Simulation summary

TASK predicts that an Al vacancy near the interface of Si3N4 on the polar faces of Al0.25Ga0.75N (3.9 Å into the Al0.25Ga0.75N from interface 2, the N face, (000-1), of Al0.25Ga0.75N against Si3N4, at a site bonded to 4 N) (remark: one site in one model; the defect moves or rebonds away from this site; the same calculation in HSE06 missed its lab check) has an ε(+3/+1) − E_VBM, Al0.25Ga0.75N of 0.24 eV.
HSE06 predicts that a near-interface Ga vacancy, SiO2 on the polar faces of Al0.25Ga0.75N (0.8 Å into the Al0.25Ga0.75N from interface 1, the metal face, (0001), of Al0.25Ga0.75N against SiO2, at a site bonded to 3 N + 1 O) (remark: one site in one model; a metastable level; includes a wider rearrangement of the stack; not converged with the cell's size; this method missed its lab check) has an ε(0/-1) − E_VBM, Al0.25Ga0.75N of 2.14 eV, a (0/-1) charge transition level below the CBM of Al0.25Ga0.75N of 1.58 eV, a 0/-1 trap level above the valence band edge of amorphous SiO2 of 3.11 eV, a (0/-1) charge transition level below the CBM of amorphous SiO2 of 4.36 eV, an ε(-1/-2) − E_VBM, Al0.25Ga0.75N of 2.19 eV and a (-1/-2) charge transition level below the CBM of Al0.25Ga0.75N of 1.53 eV.